When Heusler YPd2Sn (r2SCAN structure) is calculated with r²SCAN (remark: the lattice has imaginary phonons at 295 K in one or more functionals), the average Fermi velocity is 6.05 ×10⁵ m/s. When the intermediate in the aqueous cleavage of the Si-C bond of Si(OH)3-CH3 (a cluster model of a low-k organosilicate) by F⁻ (3 further explicit waters, etchant at 1 mol/L, associative path; at this point: adduct) is calculated with ωB97M-V/SMD//B3LYP-D4, the Wiberg bond index of the Si–C bond to the leaving group is 0.75, the q_IAO(central Si) is 1.82 e, the IAO charge on the leaving C is -0.93 e and the Wiberg bond index (WBI) for the new Si-F bond is 0.43. When Mg on Hf's site next to a vacancy of O in monoclinic HfO2 (P21/c) (charge 0, on the O site with 3 Hf at 2.04 to 2.14 Å, atom: O with 2 Hf at 2.01 to 2.09 Å and 1 Mg at 2.05 Å, 2.1 Å from the defect) is calculated with r²SCAN, the O Bader charge q (ground state) is -1.34 e and the defect-induced change in the Bader charge on oxygen is -0.05 e. We ran r²SCAN on tetragonal tungsten disilicide (I4/mmm) (C11b structure, in uniaxial strain normal to (100), lateral lattice held) and found that its true tensile stress at 1.2% strain is 5.29 GPa, its true tensile stress at 3% strain is 12.5 GPa, its true tensile stress at 6% strain is 22.7 GPa, its true tensile stress at 9% strain is 31.0 GPa, its true tensile stress at 12% strain is 37.7 GPa and its true tensile stress at 15% strain is 42.9 GPa. When W on In's site next to a vacancy of In in InGaZnO4 (P2/m) (Ga and Zn ordered in rows, charge +1, spin 1/2, on the In site with 6 O at a mean 2.19 Å and the In site with 6 O at a mean 2.19 Å, about C1 symmetry, nucleus: W with 6 O at 1.80 to 2.17 Å, part of the defect, 5.23 Å from the atom with the most spin) is calculated with PBEsol on HSE06 geometries (remark: transition-metal guests' couplings missed their lab check; the isotropic part lacks core polarization), the axial hyperfine parameter b for ¹⁸³W (with A∥ = a + 2b) is 0.02 MHz. We ran harmonic transition-state theory on r2SCAN+rVV10//rev-vdW-DF2 on the reaction RhCp(CO)2* → RhCp(CO)* + CO* on Rh(111) precovered with 12.7 H per nm² (1.57 nm² cell) (remark: the same calculation in rev-vdW-DF2 missed its lab check on clean surfaces' barriers; the slab's lower magnetic state isn't used; may be too fast, as any rise to the separated fragments isn't counted) and found that its log₁₀ of the forward rate constant kf (s⁻¹) at 200 °C is 12.0, its log₁₀ of the forward rate constant kf (s⁻¹) at 300 °C is 12.2, its log₁₀ of the forward rate constant kf (s⁻¹) at 400 °C is 12.3 and its log10(sr) at 300 °C, with sr the reactive sticking coefficient without blocking by the layer is 0.0. When gaseous Si(NHEt)(OMe)3 is calculated with PBE0-D3(BJ), the μ is 1.06 D, the HOMO energy level is -6.85 eV, the theoretical H-L gap is 6.64 eV, the zero-point vibrational correction is 557.5 kJ/mol, the entropy at 298 K and standard pressure is 513 J/(mol K) and the ω of the strongest IR band (harmonic) is 1150 cm^-1. We ran harmonic transition-state theory on r2SCAN+rVV10//rev-vdW-DF2 on H2O* → OH* + H* on Ir(111) precovered with 13.6 F/nm² (1.03 nm² cell) (remark: the same calculation in rev-vdW-DF2 missed its lab check on clean surfaces' barriers; any barrier to entering the layer is left out) and found that its log10(sr) at 300 °C, with sr the reactive sticking coefficient without blocking by the layer is -1.0.